Calculated properties

Calculations on Al2NP [P3m1] (+2% biaxial strain in the (0001) plane, other dimensions held) with DFT (r2SCAN) (remark: without LO-TO splitting) yield an ω_max(Γ) of 651 cm-1.
Calculations on γ-CuBr [F-43m] (started as I-4m2) with DFT-LDA yield an enthalpy of formation of -0.4 eV/atom. When it is measured, the formation enthalpy is -105.02 kJ/mol (298 K).
With DFT (PBE), we obtain for Pt2Ge [P6_3/mmc] an electronic DOS in a window of about ±0.2 eV centered on the Fermi energy of 0.595 states/eV per atom.
With r2SCAN+rVV10, we obtain for trigonal Se (-2.4% biaxial strain in the (0001) plane) a lowest zone-centre optic mode frequency (negative when imaginary) of 116.0 cm-1.